{"compound": "Re1 Ru1 V4", "space_group": "P4/mmm", "method": "DFT (r2SCAN)", "reflectance (450 nm) [%]": 60, "reflectance (550 nm) [%]": 60, "reflectance (633 nm) [%]": 57, "reflectance (650 nm) [%]": 57}
{"compound": "Ag3 Ca1 Sb2", "space_group": "Immm", "method": "DFT (r2SCAN)", "reflectance (450 nm) [%]": 56, "reflectance (550 nm) [%]": 52, "reflectance (633 nm) [%]": 51, "reflectance (650 nm) [%]": 50}
{"compound": "Au8 Bi3 Sr1", "space_group": "R3m", "method": "DFT (r2SCAN)", "reflectance (450 nm) [%]": 58, "reflectance (550 nm) [%]": 57, "reflectance (633 nm) [%]": 62, "reflectance (650 nm) [%]": 63}
{"compound": "Mg5Ag2Ga5", "space_group": "C2/m", "method": "DFT (r2SCAN)", "reflectance (450 nm) [%]": 74, "reflectance (550 nm) [%]": 73, "reflectance (633 nm) [%]": 71, "reflectance (650 nm) [%]": 71}
{"compound": "Sr5InGa5", "space_group": "P-6m2", "method": "DFT (r2SCAN)", "reflectance (450 nm) [%]": 51, "reflectance (550 nm) [%]": 56, "reflectance (633 nm) [%]": 53, "reflectance (650 nm) [%]": 54}
{"compound": "ordered SrPt₂In₁.₅Ga₀.₅", "space_group": "P-4m2", "method": "DFT (r2SCAN)", "reflectance (450 nm) [%]": 51, "reflectance (550 nm) [%]": 63, "reflectance (633 nm) [%]": 66, "reflectance (650 nm) [%]": 66}
{"compound": "Al1 Ir1 Pt1 Sc1", "space_group": "F-43m", "method": "DFT (r2SCAN)", "reflectance (450 nm) [%]": 30, "reflectance (550 nm) [%]": 46, "reflectance (633 nm) [%]": 55, "reflectance (650 nm) [%]": 55}
{"compound": "Zr8C2N3", "space_group": "C2/m", "method": "DFT (r2SCAN)", "reflectance (450 nm) [%]": 43, "reflectance (550 nm) [%]": 42, "reflectance (633 nm) [%]": 48, "reflectance (650 nm) [%]": 49}
{"compound": "Al3 La2 Pd1", "space_group": "P6₃/mmc", "method": "DFT (r2SCAN)", "reflectance (450 nm) [%]": 59, "reflectance (550 nm) [%]": 62, "reflectance (633 nm) [%]": 59, "reflectance (650 nm) [%]": 59}
{"compound": "Ag1 Pt2 Sr4", "space_group": "R-3m", "method": "DFT (r2SCAN)", "reflectance (450 nm) [%]": 36, "reflectance (550 nm) [%]": 50, "reflectance (633 nm) [%]": 51, "reflectance (650 nm) [%]": 48}
{"compound": "Mg2HfZr", "space_group": "P4mm", "method": "DFT (r2SCAN)", "reflectance (450 nm) [%]": 62, "reflectance (550 nm) [%]": 63, "reflectance (633 nm) [%]": 63, "reflectance (650 nm) [%]": 63}
{"compound": "AuGeSe", "space_group": "Pca21", "method": "DFT (r2SCAN)", "reflectance (450 nm) [%]": 47, "reflectance (550 nm) [%]": 54, "reflectance (633 nm) [%]": 54, "reflectance (650 nm) [%]": 54}
{"compound": "In2 Nb5", "space_group": "C2/m", "method": "DFT (r2SCAN)", "reflectance (450 nm) [%]": 51, "reflectance (550 nm) [%]": 54, "reflectance (633 nm) [%]": 57, "reflectance (650 nm) [%]": 57}
{"compound": "ordered ScHf₁.₅Zr₀.₅N₃", "space_group": "C2/m", "method": "DFT (r2SCAN)", "reflectance (450 nm) [%]": 33, "reflectance (550 nm) [%]": 89, "reflectance (633 nm) [%]": 92, "reflectance (650 nm) [%]": 93}
{"compound": "Er1 S2", "space_group": "P4/nmm", "method": "DFT (r2SCAN)", "reflectance (450 nm) [%]": 14, "reflectance (550 nm) [%]": 47, "reflectance (633 nm) [%]": 62, "reflectance (650 nm) [%]": 63}
{"compound": "Ba2Pt3ZnGa4", "space_group": "P-4m2", "method": "DFT (r2SCAN)", "reflectance (450 nm) [%]": 51, "reflectance (550 nm) [%]": 62, "reflectance (633 nm) [%]": 59, "reflectance (650 nm) [%]": 60}